Calculations on triclinic MgZn3Ge4As8 (P1, no. 1) with rev-vdW-DF2 (remark: doubtful: it includes the strain energy of another functional's geometry) yield an enthalpy of mixing ΔH_mix from the Pna21 end members ZnGeAs2 and MgGeAs2 of 5.088 meV/atom.